Calculated properties

ScIn2GaO6 [P-6m2, hexagonal], (11-20)-oriented surface, 3.4 Å film | PBE | theoretical band gap 2.1 eV
InAlGa2O6 [R3] | PBEsol (remark: doubtful) | hole mass (harmonic mean over directions) 1.583 m_e
GeSi7 [C2/m, monoclinic], Ge(Si) (q = 0) defect (site 1 of 7), 32-atom cell | PBEsol | mean outward shift of the defect site's first shell of neighbours 0.034 Å | largest shift of a host atom 0.040 Å
Al4C3 [C2/m, monoclinic], under +1.2% of biaxial strain in the (11-20) plane | HSEsol | theoretical widest gap near the Fermi level 2.005 eV | theoretical gap between filled and empty levels 2.005 eV [observed: unstrained Al4C3 (R-3m): band gap 3.0 eV (approximate value)]
As2S3 [P-1, triclinic], ultrathin sheet, 1 layer | PBEsol+D3(BJ) | hole mass (harmonic mean over directions) 1.091 m_e
Sn3O4 [P42/mbc, tetragonal] | PBEsol | volume 17 Å³/atom
MgZnO2 [P3m1, trigonal], Ni(Zn) defect, 1 in 9 | RPBE | net spin moment of the cell 2 μB | largest spin moment on one atom 1.584 μB
InAlO3 [C2/m, monoclinic], (100)-oriented surface, 18.9 Å film | PBEsol | mean distance to the nearest neighbour 1.852 Å | distance between the film's outermost nuclei 16.77 Å | shortest distance between two atoms 1.758 Å